First-principles data

Sr3Ca2Sb3 in P63/mcm, neutral Sb vacancy, 32-atom cell by DFT-HSE06 → density of states within about 0.4 eV of the Fermi energy 0.291 states/eV per atom
Sc3Ga2N5 in No. 71, (010) surface, film thickness 6.7 Å by r²SCAN+D3(BJ) → electron affinity (EA) 2.9 eV
Ce2Fe2O3S2 in No. 139 by DFT-PBEsol → average volume per atom 14 Å3/atom
VRh4Pt4 in I4/mmm by DFT-r2SCAN → density of states within about 0.2 eV of the Fermi energy 0.802 states/eV per atom